When PtSCl2 (P-1) (+1.2% biaxial strain in the (100) plane) is calculated with rev-vdW-DF2, the volume per atom is 22.7 A^3/atom.

We ran hybrid DFT (HSE06) on trigonal strontium titanium vanadium oxide SrTiV₂O₈ (P3̄m1) (P3̄ before relaxation) and found that its E_form is -2.86 eV per atom.

We ran DFT-LDA on tetragonal AmNTe (P4/nmm) and found that its density of states within about 0.2 eV of the Fermi energy is 0.771 states/eV per atom, its spin polarisation of the electronic states near the Fermi level is 42.79 % and its largest on-site spin moment is 4.481 μ_B.

When hexagonal iron gallium carbide Fe₃GaC₂ (P6₃/mmc) is calculated with DFT (PBEsol), the magnetization M is 0.35 Bohr magnetons per atom.